Calculated properties

tetragonal Cu<sub>2</sub>LuO<sub>4</sub> [#88] by vdW-DF-cx -> net magnetization 0.00 Bohr magnetons per atom
monoclinic Co<sub>2</sub>Cu<sub>2</sub>Ru<sub>3</sub> [#12] by r2SCAN -> net magnetization 0.76 Bohr magnetons per atom
orthorhombic Al<sub>2</sub>Mn<sub>3</sub>Si [#65] by LDA -> net magnetization 1.05 Bohr magnetons per atom
triclinic C<sub>10</sub>H<sub>2</sub>CuF<sub>12</sub>O<sub>4</sub> [#2], P = 1 GPa by r²SCAN+D3(BJ)-ATM -> net magnetization 0.03 Bohr magnetons per atom